DFT results

crystal	symmetry	case	theory	result
Ga8PAs7	Fmm2	neutral P-on-As antisite (site 1 of 3), 32-atom cell	HSE06	theoretical largest energy gap near the Fermi level 1.554 eV; theoretical electronic gap between occupied and empty levels 1.554 eV
Zr4Ag	I4/mmm	(101)-oriented surface, film 9.4 angstroms in thickness	HISS	theoretical band gap E_g 0.00 eV
MgZn3Se2TeS	Cm	-	PBEsol	E_form -0.73 eV/atom
ordered NiTe0.5Se1.5	-	2D slab	r2SCAN+rVV10	workfunction 4.92 eV